Computed values

Calculations on TlAcTe2 (space group I41/amd, tetragonal) with r2SCAN+rVV10 yield a density of 7.35 g/cm3, an energy relative to competing phases of 40 meV/atom and an E_coh of 4.11 eV/atom. Calculations on Cu2Sn3S7 (space group P63, hexagonal) with DFT (r2SCAN) yield a formation energy from the elements of -0.36 eV/atom. With r2SCAN+rVV10, we obtain for CaI3(SCN) (space group Pmn21, orthorhombic) a layer exfoliation energy of 13.8 meV/Å². With DFT (r2SCAN), we obtain for Ca2GaSiC6 (space group P3m1, trigonal) a magnetization M of 0.00 μB per atom. With DFT (r2SCAN), we obtain for Cs2PbF4 (space group Aea2, orthorhombic) a maximum electromechanical coupling coefficient k_t² of 3.4 %, a largest d33 over all crystal orientations of 27.9 pC/N, a piezoelectric coefficient e33 along the direction of its maximum of 0.36 C/m², a max. clamped-film piezoelectric constant e31,f of 0.49 C/m², a g33,max of 238.2 mV m/N and a largest ratio of the squared effective piezoelectric coefficient e31,f to the absolute permittivity of 2.3 GPa. With Boltzmann equation in PET-OMAD, on a structure that the potential relaxed and DFT didn't, we obtain for Cs2GeAs2 (space group Ibam, orthorhombic) (temperature: 300) a wave-like tunneling fraction of κL at 300 K from the Boltzmann transport equation with a machine learning potential of 10 %, a fraction of the scattering of heat-carrying phonons arising from four-phonon (4ph) processes at 300 K in a Boltzmann transport calculation with a machine learning interatomic potential (MLIP) of 12 % and a MLIP-BTE mean free path Λ50 at 50% thermal conductivity accumulation at 300 K of 10.0 nm. Calculations on AgAsSe (space group P-3m1, trigonal) with r2SCAN+rVV10 yield a volume per atom of 24.7 A^3/atom. With r2SCAN+rVV10 with independent particles and HSE06's gap, where absorption reaches 1 per μm, we obtain for LiBeCl3 (space group C2/m) (gap: HSE06, wavelength: 589, thickness: 500) a photon energy at α = 1 × 10⁴ cm⁻¹ of 7.82 eV.